[r2SCAN] Cu₂LiP₂Sm (P3̄m1, No. 164), element: Li (remark: 4f levels left out): average lithium binding energy = 1.34 eV, V_avg for 100% Li extraction = 1.34 V, volume change upon lithium uptake relative to the lithium-free structure = 6.2 %, ΔE vs. competing phases (all Li extracted) = -5 meV/atom